First-principles data

Hf2Pt2SSe7 [P3m1] was studied in PET-OMat-S (machine-learned potential) (remark: doubtful: it includes the strain energy of another functional's geometry), where its formation energy from the elements equals -0.89 eV per atom.
Within r2SCAN+D3(BJ), AlBiO<sub>3</sub> [C2/m, no. 12] ((001) biaxial strain, ε = -1%) is found to have an electron effective mass m* of 0.73 mₑ.
LaB<sub>4</sub>C<sub>4</sub> [P-6m2, no. 187] was studied in DFT-LDA, where its D(E) averaged from about 0.2 eV below to about 0.2 eV above E<sub>F</sub> equals 0.400 states/eV per atom.
Within GGA-PBEsol, L12 Pt3Ag [Pm-3m] (remark: doubtful) is found to have a D(E) averaged from about 0.2 eV below to about 0.2 eV above E<sub>F</sub> of 0.916 states/eV per atom.